Computed values

compound & symmetry & case & theory & surface formation energy [J/m^2] \\
\hline
(010)-oriented Cd$_{2}$Hg$_{2}$STe$_{3}$ surface & Cm & 11.2 Å thick film & PET-OMAD-S (machine-learned potential) & 0.20 \\